DFT results

## LuTi2AlGa3 (space group Fmm2, orthorhombic)
OFR2 results
V/N: 17.0 A^3/atom

## Ca2AuB (space group R3m, rhombohedral)
r2SCAN results
V/N: 25.4 A^3/atom

## K2TlVSe4 (space group I-42m, tetragonal), under an applied pressure of 1.5 GPa
r2SCAN results
V/N: 28.6 A^3/atom

## TiSn3S4Se4 (space group P3m1, trigonal)
rVV10 results
V/N: 24.6 A^3/atom

## Ti3Pd (space group Pm-3n)
LDA results
V/N: 15.1 A^3/atom

## Sc2RuAl (space group Fm-3m, cubic)
vdW-DF3-opt1 results
V/N: 17.4 A^3/atom

## Ca2FeAgO6 (space group R-3, rhombohedral)
PBEsol results
V/N: 11.2 A^3/atom

## ordered Hg0.25Mg0.75Se0.75Te0.25 (space group P3m1, trigonal), -2.4% equibiaxial strain in (11-20)
HSE06 results
V/N: 28.0 A^3/atom